β1-Cu3Al, Ru-for-Cu substitution (Ru_{Cu}) (next to 4 Al and 4 Cu), substitution level 1/24 by PET-OMat-S (machine-learned potential) -> substitution energy 0.06 eV
Ge [P43212], Re at a substitutional site (Re_{Ge}) (site 1 of 2), substitution level 1/48 by WC (remark: doubtful: it includes the strain energy of another functional's geometry) -> substitution energy 3.47 eV
D019 WIr3, Ni-for-W substitution (Ni_{W}), substitution level 1/6 by HSE06 -> substitution energy 0.84 eV
Cu2CdSnTe4 [I-42m], Sr substituting for Cd, 1 in 4 by r2SCAN (remark: doubtful) -> substitution energy -1.67 eV